Calculated properties

## GaN(0001) with 0.75 ML Cl (relative to top-layer Ga), etch step *GaCl + HCl(g) → *GaCl-Cl + H (on 1 N), where Cl is shared with Ga and Ga (HCl splitting its H-Cl bond), initial bond lengths at one Ga site: Ga–N 1.94, 1.95, 1.97 Å, Ga–Cl 2.17 Å, cell area 1.05 nm²
r²SCAN+rVV10 results
remark: the polar slab has an unscreened field
bond length of the newly formed Ga–Cl bond in the product state: 2.76 Å